Calculated properties

When Cu substituting for C in silicon carbodiimide nitride in Aea2, #41 is calculated with HSE06 (remark: the carriers may be the host's own; a charge may not be stable; this method missed its lab check), the lowest thermodynamically stable charge state is -3 e. When Ti_Ga near the a-Al2O3/a-InGa3Zn2O8 interface (z = 0.4 Å into a-InGa3Zn2O8 (z = 0 at interface 1), bonding neighbors: 4 O) is calculated with TASK (remark: one site in one model; shallow levels aren't counted), the stable defect charge from VBM to CBM of amorphous InGa3Zn2O8 is 1 e.